DFT results

| crystal | space group | case | functional | result | expt. |
|---|---|---|---|---|---|
| Na$_2$In$_2$GeSe$_6$ | Cc | - | r²SCAN+rVV10 | density ρ 4.38 g/cm³; decomposition energy (negative if stable) -5 meV atom⁻¹; cohesive energy E$_c$ 3.35 eV atom⁻¹ | density = 4.38 g/cm³ (monoclinic, calculated from X-ray cell) |
| La$_{16}$Mo$_7$TeO$_{48}$ | Cm | - | HSEsol | average volume per atom 15.7 Å3/atom | - |
| Nb$_5$Ge$_3$C | P6$_3$/mcm | (10-10) surface plane | r²SCAN | surface energy γ 2.11 J m⁻² | - |
| Cs2Bi4Se7 | P21/m | - | r²SCAN | computed bandgap 1.07 eV | - |